Calculated properties

| formula | space group | method | result |
|---|---|---|---|
| scheelite-type yttrium vanadate | - | r2SCAN, for its lowest face | surface energy 0.84 J/m²; ionisation energy of the face 7.57 eV |
| Bi impurity in strained Si(001) under Br (ε = +2.5%, Δμ_Br = −0.45 eV) | - | r2SCAN | surface energy 0.754 J/m²; clearing potential -1.11 eV; distance to a phase boundary 0.63 eV; segregation energy -1.94 eV |
| Sn impurity in strained Ge(001) under Cl (ε = −2%, Δμ_Cl = −0.02 eV) | - | r2SCAN | surface energy 0.253 J/m²; distance to a phase boundary 0.76 eV; segregation energy -0.322 eV |
| K2MgF4 | I4/mmm, no. 139 | r2SCAN, for its lowest face | surface energy 0.23 J/m²; ionisation energy of the face 6.72 eV |
| germanium in silicon (001) under bromine at Δμ = −0.58 eV | - | r2SCAN | surface energy 0.925 J/m²; clearing potential -1.08 eV; mean surface stress 0.0298 N/m; distance to a phase boundary 0.48 eV; segregation energy -0.0407 eV |
| MoO(PO4) | P4/n | r2SCAN, for its lowest face | surface energy 0.17 J/m²; ionisation energy of the face 6.33 eV |